With PBEsol+DMFT, we obtain for MgMnCoPt (No. 215) a largest lasting moment of a d shell in the paramagnet of 3.575 μB and a largest instantaneous moment of a d shell of 3.721 μB.

With PBEsol+DMFT, we obtain for NbPt$_3$ (No. 11) (-3.6% equibiaxial strain in (010), other strain components zero) a largest lasting moment of a d shell in the paramagnet of 0.076 μB, a largest instantaneous moment of a d shell of 1.702 μB and a mass enhancement of the quasiparticles of 1.045.

With PBEsol+DMFT, we obtain for cubic perovskite CaVO$_3$ a largest lasting moment of a d shell in the paramagnet of 0.366 μB, a largest instantaneous moment of a d shell of 1.571 μB and a mass enhancement of the quasiparticles of 1.593.

With PBEsol+DMFT, we obtain for Ti$_2$CrIr$_2$CuGa$_2$ (No. 115) (P$\bar{4}$m2 ordered phase, 33% dissimilar pairs) a largest lasting moment of a d shell in the paramagnet of 0.758 μB, a largest instantaneous moment of a d shell of 1.988 μB and a mass enhancement of the quasiparticles of 1.354.

With PBEsol+DMFT, we obtain for Mg7CuO8 (R-3m) (at 10 GPa) a largest lasting moment of a d shell in the paramagnet of 0.920 μB and a largest instantaneous moment of a d shell of 0.960 μB.

Calculations on ZrNbCAs (No. 164) (P$\bar{3}$m1 ordered phase, 10% dissimilar pairs) with PBEsol+DMFT yield a largest lasting moment of a d shell in the paramagnet of 0.000 μB, a largest instantaneous moment of a d shell of 1.687 μB and a mass enhancement of the quasiparticles of 1.028.

Calculations on lithium ruthenate (No. 71) with PBEsol+DMFT yield a largest lasting moment of a d shell in the paramagnet of 1.078 μB, a largest instantaneous moment of a d shell of 1.829 μB and a mass enhancement of the quasiparticles of 2.309.

With PBEsol+DMFT, we obtain for PtVMoSe$_6$ (No. 8) a largest lasting moment of a d shell in the paramagnet of 0.218 μB, a largest instantaneous moment of a d shell of 1.823 μB and a mass enhancement of the quasiparticles of 1.149.

Calculations on Rb$_2$MoOCl$_5$ (No. 107) (constrained to the K$_2$MoOCl$_5$ lattice) with PBEsol+DMFT yield a largest lasting moment of a d shell in the paramagnet of 0.926 μB and a largest instantaneous moment of a d shell of 1.733 μB.

With PBEsol+DMFT, we obtain for Ni3Si (Fm-3m) (on the lattice of Fe3Si) a largest lasting moment of a d shell in the paramagnet of 0.140 μB, a largest instantaneous moment of a d shell of 1.006 μB and a mass enhancement of the quasiparticles of 1.488.

With PBEsol+DMFT, we obtain for PtNi (No. 166) a largest lasting moment of a d shell in the paramagnet of 0.523 μB, a largest instantaneous moment of a d shell of 1.054 μB and a mass enhancement of the quasiparticles of 2.396.

Calculations on NbMoRuCo (No. 216) (uniaxial [111] strain of -1.2%) with PBEsol+DMFT yield a largest lasting moment of a d shell in the paramagnet of 0.688 μB, a largest instantaneous moment of a d shell of 1.771 μB and a mass enhancement of the quasiparticles of 1.591.

With PBEsol+DMFT, we obtain for molybdenum disulfide (No. 166) a largest lasting moment of a d shell in the paramagnet of 0.097 μB, a largest instantaneous moment of a d shell of 1.765 μB and a mass enhancement of the quasiparticles of 1.081.

With PBEsol+DMFT, we obtain for W$_2$MoSiC$_4$ (No. 156) (P3m1 ordered phase, 20% dissimilar pairs) a largest lasting moment of a d shell in the paramagnet of 0.176 μB, a largest instantaneous moment of a d shell of 1.758 μB and a mass enhancement of the quasiparticles of 1.067.

Calculations on Ti$_5$Te$_6$Se$_2$ (No. 12) (constrained to the Hf$_5$Te$_6$Se$_2$ lattice) with PBEsol+DMFT yield a largest lasting moment of a d shell in the paramagnet of 0.462 μB, a largest instantaneous moment of a d shell of 1.609 μB and a mass enhancement of the quasiparticles of 1.409.

Calculations on Fe$_6$Cu$_3$PdNi$_2$ (No. 123) with PBEsol+DMFT yield a largest lasting moment of a d shell in the paramagnet of 2.347 μB and a largest instantaneous moment of a d shell of 2.635 μB.

Calculations on Co4PdPt3 (Cm) with PBEsol+DMFT yield a largest lasting moment of a d shell in the paramagnet of 1.415 μB, a largest instantaneous moment of a d shell of 1.835 μB and a mass enhancement of the quasiparticles of 2.960.

Calculations on D019 Fe$_3$Ga with PBEsol+DMFT yield a largest lasting moment of a d shell in the paramagnet of 1.466 μB, a largest instantaneous moment of a d shell of 2.186 μB and a mass enhancement of the quasiparticles of 3.742.

With PBEsol+DMFT, we obtain for Fe3Co2Al3 (R3m) (at 12 GPa) a largest lasting moment of a d shell in the paramagnet of 2.198 μB and a largest instantaneous moment of a d shell of 2.523 μB.

With PBEsol+DMFT, we obtain for Cr$_2$FePtNi$_2$ (No. 99) a largest lasting moment of a d shell in the paramagnet of 2.219 μB and a largest instantaneous moment of a d shell of 2.571 μB.

Calculations on VMoB2 (P-1) with PBEsol+DMFT yield a largest lasting moment of a d shell in the paramagnet of 0.114 μB, a largest instantaneous moment of a d shell of 1.771 μB and a mass enhancement of the quasiparticles of 1.153.

With PBEsol+DMFT, we obtain for Hf$_8$CoPd$_3$ (No. 123) a largest lasting moment of a d shell in the paramagnet of 0.500 μB, a largest instantaneous moment of a d shell of 1.490 μB and a mass enhancement of the quasiparticles of 1.217.

Calculations on CaMnZnF$_6$ (No. 149) with PBEsol+DMFT yield a largest lasting moment of a d shell in the paramagnet of 4.919 μB and a largest instantaneous moment of a d shell of 4.927 μB.

Calculations on MnFe3P4 (Pmm2) with PBEsol+DMFT yield a largest lasting moment of a d shell in the paramagnet of 0.463 μB, a largest instantaneous moment of a d shell of 1.926 μB and a mass enhancement of the quasiparticles of 1.391.